crystal; symmetry; system; method; V/N [Å^3/atom]
tetragonal ordered Mg0.5Hg0.5PbAs2; I-4, No. 82; biaxial ε∥ = -0.5%, (001) plane; DFT-PBEsol; 29.3